r²SCAN predicts that Mg5Pd2Zn [Pbam] has an ε′(633 nm) of -18 and an imaginary part of the relative permittivity at 633 nm of 14.

r2SCAN+U predicts that Mn5(HPO4)2(PO4)2·4H2O [C2/c] has a density of states effective mass for electrons of 0.30 m0, an effective conduction band density of states (300 K) of 4.2e+18 cm⁻³, a spacing of the two lowest conduction bands in the spin channel of the CBM of 0.92 eV, an exchange splitting between the conduction band minima of the two spin channels of 0.11 eV, an effective mass (holes) of 22 m0 and an effective hole mass for density of states calculations of 6.4 m0.